Compound; Case; Method; Remark; Energy of segregation from the middle of the slab (negative if exothermic) [eV per Si]
unsupported (-111) nanosheet comprising 6 cationic layers of m-ZrO2 (P21/c); bare, doped with 1 Si for Zr per 44 Å² cell, dopants in the second cation layer; one-shot HSE06 on r2SCAN+rVV10 orbitals and geometries; the same calculation in r2SCAN+rVV10 missed its lab check; -0.104
a free-standing (101) film of 6 cation layers cut from tetragonal (P42/nmc) HfO2; indexed on a 3.6 × 3.6 × 5.2 Å cell, 1×2 cell, bare, doped with 1 Si for Hf per 89 Å² cell, dopants in the second cation layer; one-shot HSE06 on r2SCAN+rVV10 orbitals and geometries; the same calculation in r2SCAN+rVV10 missed its lab check; -0.312